DFT results

CaPt2ZnGa (space group #129) by r²SCAN+D3(BJ) -> atomic volume 18.1 Å3/atom
Ag5Au2 (space group #139), under biaxial strain of -2% in the (100) plane by DFT (r2SCAN) -> atomic volume 17.0 Å3/atom
MoPd4 (space group #139) by PET-MAD-S 1.6 (machine-learned potential) -> atomic volume 14.9 Å3/atom
V2Co3Ni (space group C2) by DFT (r2SCAN) (remark: doubtful) -> atomic volume 11.4 Å3/atom
SrCaAu2Ga2 (space group #164), uniaxial strain ε = -3% along [0001] by OFR2 -> atomic volume 22.2 Å3/atom
Mo3Rh (space group #223), under biaxial strain of +1.5% in the (110) plane by MACE-MPA-0 (machine-learned potential) -> atomic volume 15.6 Å3/atom
Ti2HfS4Se2 (space group #8), external pressure of 2 GPa by DFT (LDA) -> atomic volume 18.8 Å3/atom
TiNb2Si2 (space group P4/mbm), -2.25% biaxial strain in the (001) plane by DFT (r2SCAN) -> atomic volume 15.1 Å3/atom
Mg3LuTi2N3O3 (space group #12) by DFT (PBEsol) -> atomic volume 10.1 Å3/atom
Zr4Ti4CuAg3 (space group #107) by hybrid DFT (HSE06) -> atomic volume 18.8 Å3/atom
Cu3Au2AgPb2 (space group #38) by DFT (PBEsol) -> atomic volume 18.3 Å3/atom
Sc3Pt2Ga (space group Immm), -1% biaxial strain in the (010) plane by SevenNet-0 (machine-learned potential) -> atomic volume 19.0 Å3/atom